{"compound": "pristine RuAl(110)", "system": "surface Ru atom (bonded to H, 6 Al and 4 Ru, and to C of the adsorbate; 0.1 Å above the adsorbate-free surface's top heavy atom; one of 2 alike) beside intact adsorbed NiCp2, θ = 1.00 nm⁻²", "method": "PBEsol ΔSCF on r2SCAN+rVV10 geometries", "remark": "its lab check passed, but had no case like this; partly dissociated, with a bond stretched by over 18%; its calibration, in a metal, may not carry over", "E_B(Ru 3d5/2) (E_F = 0, calibrated to one experimental line) [eV]": 278.77}
{"compound": "SiH3I* on Si-terminated NiSi2(111)", "method": "detailed balance with unit sticking on rev-vdW-DF2", "remark": "this method missed its lab check on binding energies", "log10 k_des(200 °C) in s⁻¹": 12.0, "log10 k_des(300 °C) in s⁻¹": 12.5, "log10 k_des(400 °C) in s⁻¹": 12.9}
{"compound": "hexagonal carborundum", "space_group": "P63mc", "system": "vacancy-type Frank partial, Si core, with interstitial Si at the core,, 4H polytype, b = 1/4[0001], u = ⟨11-20⟩, stacking-fault plane (0001), lowest-energy core model found, linear defect density 1 per 12.3 Å", "method": "HSE06 on r2SCAN geometries", "remark": "the same calculation in r2SCAN missed its lab check in Si; the core shifts or is rebuilt, so it depends on the defects' spacing", "segregation energy to the dislocation with E_F at VBM + 0.59 eV, sign chosen so that positive means attraction [eV]": 5.03, "segregation energy to the dislocation with E_F at VBM + 2.27 eV, sign chosen so that positive means attraction [eV]": 7.43}
{"compound": "In-Ga-Zn oxide (amorphous, 2:1:1 metal atomic ratio)", "system": "O atom (bonded to 2 In and 1 Ga at 1.80 to 2.14 Å), quenched structure 2, no defects", "method": "LAK on r2SCAN geometries", "remark": "such values missed their lab check; a learned potential made the glass", "C_Q(¹⁷O) [MHz]": 4.38}
{"compound": "bulk Si (Fd-3m) containing Sb_Si defects at a site fraction of 1.85% (9.2×10²⁰ cm⁻³)", "system": "periodic dopants in charge state q = 0, undoped lattice parameters from r2SCAN, w/o SOC", "method": "TASK on r2SCAN geometries", "remark": "not checked against measurements", "electron–dopant scattering potential (rms matrix element × cell volume) for states 1.09 Å⁻¹ apart and 0.14 eV from the band edge [eV Å³]": 29}
{"compound": "Ti(OiPr)4 adsorbed on Mo(110), with half a layer of O in threefold hollows (2×1)", "system": "molecularly adsorbed at 0.55 per nm²", "method": "r2SCAN+rVV10", "remark": "at best metastable, as a reacted form is lower in r2SCAN+rVV10", "total Bader charge summed over the adsorbate atoms, net of nuclear charge [e]": 0.08, "ΔΦ [eV]": -1.12}
{"compound": "orthorhombic RbAu3Ga2", "space_group": "Pnma", "system": "relaxed using the r2SCAN functional, b the shortest axis and a the longest", "method": "LAK", "Sharvin conductance per unit area through the (111) plane [×10¹⁵ S/m²]": 0.266}
{"compound": "amorphous InGaZnO4 with 6.9 OH per nm²", "system": "reaction O-InMe(dmp)* + H2O → O-In(OH)(dmp)* + CH4 (co-reactant's ligand exchange; following O-H* + InMe2(dmp) → O-InMe(dmp)* + CH4; the grafted In is bonded to two O of the surface; dmp = 3-dimethylaminopropyl), 1.16 nm² cell", "method": "transition-state theory on HSE06-D3(BJ)//r2SCAN+rVV10", "remark": "r2SCAN+rVV10 missed its lab check on barriers; one patch of a glass that a learned potential made; the barrier may be largely the molecule's release from another site", "decadic logarithm of the unimolecular rate constant (s⁻¹) for reaction of the adsorbed complex at 300 °C": 1.3, "decadic logarithm of the unimolecular rate constant (s⁻¹) for reaction of the adsorbed complex at 400 °C": 3.1}